Computed values

We ran r2SCAN on TiVB2C (space group R3m) and found that its shear elastic modulus is 231 GPa and its Young's modulus E is 543 GPa.
We ran r2SCAN on Ca5(PO4)3F (space group P63/m) and found that its shear elastic modulus is 45 GPa and its Young's modulus E is 116 GPa. Measurements on it find a shear modulus of 46.6 GPa (fluorapatite, isotropic polycrystalline average) and a Young's modulus of 119 GPa (ceramic).
We ran r2SCAN on LiHf2ZrOs2Ir3Al2Si (space group Imm2) and found that its shear elastic modulus is 109 GPa and its Young's modulus E is 279 GPa.
When tetragonal Mg2RhPt2 (space group I4/mmm) is calculated with PBEsol, the shear elastic modulus is 66 GPa and the Young's modulus E is 174 GPa.
When cubic Fe3Co4Ni16B6 (space group F-43m) is calculated with r2SCAN, the shear elastic modulus is 105 GPa and the Young's modulus E is 274 GPa.
We ran r2SCAN on Ti10O19 (space group P-1) and found that its shear elastic modulus is 100 GPa and its Young's modulus E is 259 GPa.
We ran r2SCAN on Li2CaMgAl2N4 (space group P1) and found that its shear elastic modulus is 80 GPa and its Young's modulus E is 197 GPa.
When SrTaO3 (space group I4/mcm) is calculated with r2SCAN, the shear elastic modulus is 81 GPa and the Young's modulus E is 214 GPa.
When Li4CaW3O12 (space group P2/c) is calculated with r2SCAN, the shear elastic modulus is 32 GPa and the Young's modulus E is 83 GPa.
When eta-carbide-type Ti4Cu2O is calculated with r2SCAN, the shear elastic modulus is 88 GPa and the Young's modulus E is 224 GPa.
When orthorhombic Li2BaSi (space group Pmmn) is calculated with r2SCAN+rVV10, the shear elastic modulus is 17 GPa and the Young's modulus E is 42 GPa.
When rosiaite-type CaSb2O6 is calculated with r2SCAN, the shear elastic modulus is 57 GPa and the Young's modulus E is 147 GPa.
When trigonal SiP2O7NH3 (space group P3) is calculated with r2SCAN+rVV10, the shear elastic modulus is 57 GPa and the Young's modulus E is 132 GPa.
We ran r2SCAN+U+rVV10 on monoclinic SrV2F12 (space group P21) and found that its shear elastic modulus is 5 GPa and its Young's modulus E is 13 GPa.
We ran r2SCAN+rVV10 on PbAlSbO6 (space group P312) and found that its shear elastic modulus is 37 GPa and its Young's modulus E is 94 GPa.
We ran r2SCAN on monoclinic EuSbO4 (space group P21/c) and found that its shear elastic modulus is 67 GPa and its Young's modulus E is 175 GPa.
When sulvanite-type Cu3VTe4 is calculated with r2SCAN+rVV10, the shear elastic modulus is 22 GPa and the Young's modulus E is 56 GPa.
We ran r2SCAN+U on rhombohedral NiAl2GeO6 (space group R3) and found that its shear elastic modulus is 135 GPa and its Young's modulus E is 341 GPa.
We ran r2SCAN+rVV10 on Zn3BeS4 (space group I-42m) and found that its shear elastic modulus is 42 GPa and its Young's modulus E is 108 GPa.
When orthorhombic Mn2Fe3Si3 (space group Cmcm) is calculated with r2SCAN, the shear elastic modulus is 92 GPa and the Young's modulus E is 232 GPa.
We ran r2SCAN on orthorhombic TlCaReO5 (space group Cmcm) and found that its shear elastic modulus is 18 GPa and its Young's modulus E is 43 GPa.
We ran r2SCAN on tetragonal ZnB2O4 (space group I-4) and found that its shear elastic modulus is 111 GPa and its Young's modulus E is 282 GPa.
When Ni5SiBi (space group Cmcm) is calculated with LDA, the shear elastic modulus is 43 GPa and the Young's modulus E is 111 GPa.
When Sn3VMo3SbO16 (space group Pm) is calculated with r2SCAN, the shear elastic modulus is 16 GPa and the Young's modulus E is 37 GPa.
When monoclinic Ba4Sr4Bi3SbTe2 (space group C2) is calculated with r2SCAN+rVV10, the shear elastic modulus is 19 GPa and the Young's modulus E is 47 GPa.
When Cs2GeTeSe2 (space group C2/m) is calculated with r2SCAN+rVV10, the shear elastic modulus is 6 GPa and the Young's modulus E is 16 GPa.
When monoclinic SrBe4O5 (space group C2) is calculated with r2SCAN, the shear elastic modulus is 87 GPa and the Young's modulus E is 218 GPa.
When monoclinic Ba4V2O8Te (space group Cc) is calculated with r2SCAN, the shear elastic modulus is 19 GPa and the Young's modulus E is 49 GPa.
When Sc4GeS2 (space group Cmcm) is calculated with r2SCAN, the shear elastic modulus is 52 GPa and the Young's modulus E is 133 GPa.
When SrCN2 (space group Pa-3) is calculated with r2SCAN+rVV10, the shear elastic modulus is 24 GPa and the Young's modulus E is 63 GPa.
We ran r2SCAN on monoclinic Ca4Re7O28 (space group C2/c) and found that its shear elastic modulus is 18 GPa and its Young's modulus E is 48 GPa.
We ran r2SCAN+rVV10 on rhombohedral Ga2GeTe4 (space group R-3m) and found that its shear elastic modulus is 15 GPa and its Young's modulus E is 39 GPa.